First-principles data

## ordered Hf0.5Zr0.5O2 (Pc), F-Al pair (F_{O}–Al_{Hf}), polar orthorhombic phase, Hf and Zr in alternate (001) planes, charge -2, on the O site with 2 Hf at 2.04 to 2.13 Å and 1 Zr at 2.17 Å, atom: Al with 5 O at 1.89 to 2.00 Å and 1 F at 1.92 Å, part of the defect
r²SCAN results
Bader charge of Al (ground state): 2.53 e

## clean α-Al2O3(1-102), surface Al atom (bonded to 5 O, and to S of the adsorbate; level with the adsorbate-free surface's top heavy atom) beside reacted H2S (split into SH (on Al) and H (on O)), surface coverage 0.82 nm⁻²
r²SCAN on r²SCAN+rVV10 geometries results
remark: other products may be lower
Bader charge of Al (ground state): 2.48 e
Bader charge of Al (with the core hole, counting its charge): 2.75 e